Simulation summary

At the r²SCAN level, trigonal ordered NaTaSe1.5S0.5 (space group P3m1) shows a volume of 19.5 Å³ per atom. At the HSE level, hexagonal CsHfBr3 (space group P6_3/mmc) (remark: doubtful: it includes the strain energy of another functional's geometry) shows an energy of formation of -1.43 eV per atom. According to MACE-MPA-0 (machine-learned potential), tetragonal Ba7GaBi2O2 (space group I4/mmm) has a volume of 35.9 Å³ per atom. At the HISS+SOC level, monoclinic Sn2H2Cl4 (space group P2_1/c) shows a theoretical band gap of 4.92 eV. According to rev-vdW-DF2, trigonal Sn2ZrSe5Te (space group P3m1) has an energy of formation of -0.62 eV per atom. At the rev-vdW-DF2 level, trigonal ordered Ta0.25Nb1.75N (space group P3m1) shows a density of states within about 0.4 eV of the Fermi level of 0.441 states/eV per atom. According to GGA-PBEsol, hexagonal Cr2Cu3Ge (space group P6_3/mmc) (remark: not the ground state) has an energy of formation of 0.26 eV per atom. At the DD-RSH-CAM level, Ga2Hf2O7 (space group C2/m) shows a theoretical smallest direct gap of 5.973 eV.